scalar-relativistic PBE0 run on isolated neutral Cl–Ar diatomic system, lowest electronic state found, relative to the separate atoms (remark: not checked against measurements) finished: interaction energy (0.15 Å apart) = 10760.7 eV, interaction energy (0.2 Å apart) = 6180.4 eV, interaction energy (0.25 Å apart) = 3927.6 eV, interaction energy (0.3 Å apart) = 2720.6 eV, interaction energy (0.35 Å apart) = 1894.3 eV, interaction energy (0.4 Å apart) = 1344.0 eV
scalar-relativistic PBE0 run on isolated neutral K–Re diatomic system, lowest electronic state found, relative to the separate atoms (remark: not checked against measurements; lacks spin-orbit coupling, which matters here) finished: interaction energy (2.8 Å apart) = -0.108 eV
scalar-relativistic LDA run on an isolated pair of neutral Na and K atoms, lowest electronic state found, relative to the separate atoms (remark: not checked against measurements) finished: interaction energy (0.9 Å apart) = 82.92 eV, interaction energy (1 Å apart) = 58.74 eV, interaction energy (1.1 Å apart) = 41.61 eV, interaction energy (1.2 Å apart) = 28.95 eV, interaction energy (1.3 Å apart) = 19.83 eV, interaction energy (1.4 Å apart) = 13.47 eV
scalar-relativistic CCSD(T) run on isolated neutral N–Tl diatomic system, lowest electronic state found, relative to the separate atoms (remark: not checked against measurements; lacks spin-orbit coupling, which matters here) finished: interaction energy (1.4 Å apart) = 8.151 eV, interaction energy (1.5 Å apart) = 4.338 eV, interaction energy (1.6 Å apart) = 2.078 eV, interaction energy (1.8 Å apart) = -0.114 eV, interaction energy (2 Å apart) = -1.071 eV
scalar-relativistic MP2 run on isolated neutral V–Zn diatomic system, lowest electronic state found, relative to the separate atoms (remark: not checked against measurements) finished: interaction energy (0.6 Å apart) = 614.8 eV, interaction energy (0.7 Å apart) = 351.8 eV, interaction energy (0.8 Å apart) = 214.7 eV, interaction energy (0.9 Å apart) = 135.3 eV, interaction energy (1 Å apart) = 86.23 eV, interaction energy (1.1 Å apart) = 55.06 eV
scalar-relativistic CCSD(T) run on isolated neutral N–Na diatomic system, lowest electronic state found, relative to the separate atoms (remark: not checked against measurements) finished: interaction energy (0.07 Å apart) = 10038.3 eV, interaction energy (0.1 Å apart) = 5971.5 eV, interaction energy (0.125 Å apart) = 4188.2 eV, interaction energy (0.15 Å apart) = 3081.2 eV, interaction energy (0.2 Å apart) = 1859.2 eV, interaction energy (0.25 Å apart) = 1230.1 eV
scalar-relativistic MP2 run on an isolated pair of neutral S and Ru atoms, lowest electronic state found, relative to the separate atoms (remark: not checked against measurements) finished: interaction energy (0.3 Å apart) = 5043.1 eV, interaction energy (0.35 Å apart) = 3515.2 eV, interaction energy (0.4 Å apart) = 2471.1 eV, interaction energy (0.45 Å apart) = 1760.9 eV, interaction energy (0.5 Å apart) = 1290.3 eV, interaction energy (0.6 Å apart) = 740.0 eV
scalar-relativistic CCSD(T) run on an isolated pair of neutral Be and Al atoms, lowest electronic state found, relative to the separate atoms (remark: not checked against measurements) finished: interaction energy (1.2 Å apart) = 12.35 eV, interaction energy (1.3 Å apart) = 8.936 eV, interaction energy (1.4 Å apart) = 6.315 eV, interaction energy (1.5 Å apart) = 4.352 eV, interaction energy (1.6 Å apart) = 2.933 eV, interaction energy (1.8 Å apart) = 1.246 eV
scalar-relativistic MP2 run on an isolated pair of neutral Au and Tl atoms, lowest electronic state found, relative to the separate atoms (remark: not checked against measurements; lacks spin-orbit coupling, which matters here) finished: interaction energy (2 Å apart) = 1.440 eV, interaction energy (2.2 Å apart) = -1.786 eV, interaction energy (2.4 Å apart) = -2.939 eV
scalar-relativistic MP2 run on isolated neutral B–Ta diatomic system, lowest electronic state found, relative to the separate atoms (remark: not checked against measurements; lacks spin-orbit coupling, which matters here) finished: interaction energy (1.5 Å apart) = 0.179 eV, interaction energy (1.6 Å apart) = -1.504 eV, interaction energy (1.8 Å apart) = -2.471 eV
scalar-relativistic ωB97M-V run on isolated neutral P–Re diatomic system, lowest electronic state found, relative to the separate atoms (remark: not checked against measurements; lacks spin-orbit coupling, which matters here) finished: interaction energy (1.5 Å apart) = 9.032 eV, interaction energy (1.6 Å apart) = 3.652 eV, interaction energy (1.8 Å apart) = -1.607 eV, interaction energy (2 Å apart) = -2.916 eV
scalar-relativistic LDA run on isolated neutral Ti–Ag diatomic system, lowest electronic state found, relative to the separate atoms (remark: not checked against measurements) finished: interaction energy (1.2 Å apart) = 48.74 eV, interaction energy (1.3 Å apart) = 30.60 eV, interaction energy (1.4 Å apart) = 18.89 eV, interaction energy (1.5 Å apart) = 11.41 eV, interaction energy (1.6 Å apart) = 6.638 eV, interaction energy (1.8 Å apart) = 1.433 eV